Calculated properties

F atom transfer from adsorbed SiClF3 to the Si-terminated Mo3Si(110) surface, leaving SiClF2* was studied in RPBE//rev-vdW-DF2 (remark: the reactant is unbound in this method, so this means little), where its activation barrier from the adsorbed reactant equals 1.06 eV.

Within B3LYP-D4/C-PCM with 12 explicit outer waters, the neutral complex [MoF6(H2O)] in water (capped trigonal prismatic, singlet) is found to have a mean bond length from Mo to F of 1.874 Å, a mean bond length from Mo to water of 2.122 Å, a number of hydrogen bonds donated to the outer waters of 2 and a number of hydrogen bonds accepted from the outer waters of 1.

Within RPBE//rev-vdW-DF2, the reaction Mo((CH3)3CN)2* → Mo(CH3C(CH2)(CH3)N)((CH3)3CN)* + H* on Si-terminated hexagonal MoSi2(10-11) is found to have an activation barrier from the adsorbed reactant of 1.47 eV.

Within rev-vdW-DF2, Br in place of one Nb atom 3.3 Å below the Si-terminated NbSi2(10-12) surface (Br relaxes off the site) (remark: this method missed its lab check on pure metals; a host atom moved far off its site; metastable, as a structure with a displaced host atom lies over 1 eV lower; reference state: a host atom moved far off its site) is found to have a segregation energy (from the like site 4.1 Å deep, negative if this site is favored) of -0.40 eV.